formula	symmetry	method	result
Au$_{2}$Pd$_{3}$Sc$_{2}$	No. 12	r2SCAN	real part of the dielectric function at 633 nm 4.2; ε″(633 nm) 16
ErGaIr	No. 62	r2SCAN	single-crystal elastic constant C44 66.8 GPa; single-crystal elastic constant C55 37.3 GPa; single-crystal elastic constant C66 20.5 GPa
Ca7Ge3N2	Cmmm	r2SCAN	average Bader charge of Ca 1.35 e; average Bader charge of Ge -1.78 e; average Bader charge of N -2.05 e
AgBa$_{2}$O$_{6}$Pt	No. 87	r2SCAN	m(Ag) 0.36 μ_B; m(Pt) 0.65 μ_B
SeTe$_{5}$Y$_{6}$	No. 12	r2SCAN+rVV10	N(E$_{F}$) 0.29 per eV per atom
Ti2O	Cmcm	r2SCAN	volume 12 A^3/atom
C$_{9}$H$_{14}$N$_{2}$O$_{2}$S	No. 2	r2SCAN+rVV10	C 2p PDOS per atom integrated over occupied states 2.7; DOS-weighted average of E − E$_{VBM}$ over occupied C 2p states -5.32 eV; H 1s PDOS per atom integrated over occupied states 0.7; DOS-weighted average of E − E$_{VBM}$ over occupied H 1s states -5.56 eV; O 2p PDOS per atom integrated over occupied states 4.5; DOS-weighted average of E − E$_{VBM}$ over occupied O 2p states -4.25 eV
Hf$_{2}$Se	No. 194	r2SCAN	incompressibility 124 GPa
In$_{2}$Rh$_{3}$Zn$_{2}$	No. 12	r2SCAN	nearest-neighbour bond length d(Rh–Zn) 2.53 Å; nearest-neighbour bond length d(Rh–In) 2.67 Å
As$_{3}$Bi$_{2}$K$_{3}$O$_{12}$	No. 15	r2SCAN	electron effective mass m$_{e}$* at 8° from c 0.94 m_0; electron mass parallel to the b-axis 0.98 m_0; conduction-band effective mass 8° off the bc-plane normal 4.3 m_0
TlSrNbS4	P21/m	r2SCAN+rVV10	E above hull 27 meV atom⁻¹; cohesive energy (E$_{coh}$) 4.68 eV/atom; density 4.36 g cm⁻³; ΔH$_{f}$ (incl. SOC) -1.319 eV/atom
B$_{2}$In$_{5}$Pt$_{6}$	No. 189	r2SCAN	incompressibility 147 GPa